DFT results

formula & case & theory & remark & result \\
\hline
P substituting for Al at the (211) twin boundary in θ-CuAl2 & 1.36 solute atoms per nm² & r²SCAN & may include another fault beside the boundary & closest P-Cu approach 2.29 Å; closest P-Al approach 2.40 Å; Bader partial charge on the P solute -1.79 e; expansion normal to the boundary relative to the clean boundary 0.02 Å \\
P solute at the fcc Cu Σ3 (112)[1-10] STGB & substitutional solute on the Cu site, 1.6 atoms nm⁻² & r²SCAN & - & closest P-Cu approach 2.37 Å; Bader partial charge on the P solute -0.59 e; expansion normal to the boundary relative to the clean boundary 0.06 Å \\